First-principles data

Within r2SCAN, PaIr3 [Pm-3m] is found to have a net spin moment of 0.00 μ_B/atom.
kyawthuite (BiSbO4) was studied in r2SCAN, where its net spin moment equals 0.00 μ_B/atom.
Cu2WSe4 [I-42m] was studied in vdW-DF-cx, where its net spin moment equals 0.00 μ_B/atom.
Ni3RuSi2 [P21/m] was studied in r2SCAN, where its net spin moment equals 0.00 μ_B/atom.
Within r2SCAN, Sc3VO [P4/mmm] is found to have a net spin moment of 0.00 μ_B/atom.
4H-SnS2 [P63mc] was studied in HSE06+D3, where its net spin moment equals 0.00 μ_B/atom.
Within r2SCAN, MgB4 [Pnma] is found to have a net spin moment of 0.00 μ_B/atom.
Ni4BeZn3 [P4/mmm] was studied in r2SCAN, where its net spin moment equals 0.00 μ_B/atom.
In experiments on Fe0.4Ni0.6 (alloy, Fm-3m), the saturation moment per atom is 1.45 μB. Fe2Ni3 [I4/mmm] was studied in r2SCAN, where its net spin moment equals 1.55 μ_B/atom.
stillwellite-type LaSiBO5 [P3121] was studied in r2SCAN, where its net spin moment equals 0.00 μ_B/atom.
HgZn3S4 [Pmn21] was studied in r2SCAN, where its net spin moment equals 0.00 μ_B/atom.
Within r2SCAN+rVV10, Nd4B4O11F2 [C2/c] (remark: 4f moments left out) is found to have a net spin moment of 0.00 μ_B/atom.
Within r2SCAN, CdC4O4 [I4/mcm] is found to have a net spin moment of 0.00 μ_B/atom.
Sc3AsTe2 [C2/m] was studied in r2SCAN, where its net spin moment equals 0.00 μ_B/atom.
Within HSE06, CaGe2O5 [P-1] is found to have a net spin moment of 0.00 μ_B/atom.
Zn4CoO5 [P3m1] was studied in r2SCAN+U, where its net spin moment equals 0.00 μ_B/atom.